DFT results

initially bare cubic TaN(100), after adsorbing 7.8 Cl per nm², 0.77 nm² cell by r²SCAN+rVV10 (remark: from a provisional projection; r2SCAN+rVV10's magnetism here may be an artefact; the starting surface has a lower form) => pre-modification mean ICOHP of the back bonds to N that survive, at surface Ta that becomes bonded to 1 added Cl -4.08 eV, back-bond strength as mean ICOHP after modification, intact Ta–N bonds of surface Ta bonded to 1 added Cl -3.77 eV
initially bare GaN(10-10), after adsorbing 6.1 HCl per nm², 0.99 nm² cell by r²SCAN+rVV10 (remark: from a provisional projection) => pre-modification mean ICOHP of the back bonds to N that survive, at surface Ga that becomes bonded to 1 added Cl -6.69 eV, back-bond strength as mean ICOHP after modification, intact Ga–N bonds of surface Ga bonded to 1 added Cl -5.46 eV
AlN(10-10) surface carrying 6.5 adsorbed hydrogen atoms per nm², with no adsorbates beforehand, 0.93 nm² surface cell by r²SCAN+rVV10 (remark: from a provisional projection) => pre-modification mean ICOHP of the back bonds to N that survive, at surface Al that becomes bonded to 1 added H -6.41 eV, back-bond strength as mean ICOHP after modification, intact Al–N bonds of surface Al bonded to 1 added H -5.12 eV
reconstructed clean β-Si3N4(0001) surface after replacement of 2.7 N atoms per nm² with 3 Cl each, 1.50 nm² surface cell by r²SCAN+rVV10 (remark: a rebuilt layer, which a real surface needn't reach; from a provisional projection) => average ICOHP per intact Si–N backbond prior to modification, for raised surface Si coordinated to 3 added Cl -5.83 eV, ICOHP on the modified surface averaged over the intact backbonds to N neighbors of a raised surface Si bearing 3 added Cl -7.71 eV